{"compound": "Nb2ZrSi2C5", "space_group": "P3m1", "system": "germanium on the carbon site (next to 3 Nb and 1 Si), 1/20 substitution", "method": "DFT (PBEsol)", "electronic density of states near the Fermi level (within about 0.4 eV) [states/eV per atom]": 0.298}
{"compound": "β-CuPd", "system": "lead on the palladium site, 1/16 substitution", "method": "hybrid DFT (HSE06)", "ΔE_sub [eV]": -0.22}
{"compound": "CrV2S6", "space_group": "C2/m", "system": "two-dimensional structure, N = 2 layers", "method": "PBEsol+DMFT", "long-time d-shell moment in the paramagnet (maximum over sites) [μ_B]": 2.589, "maximum equal-time d-shell moment [μ_B]": 2.958}
{"compound": "rock-salt lead(II) sulfide", "system": "silver on the lead site, 1/16 substitution", "method": "rMS-RPBEl", "remark": "doubtful: it includes the strain energy of another functional's geometry", "ΔE_sub [eV]": 1.46}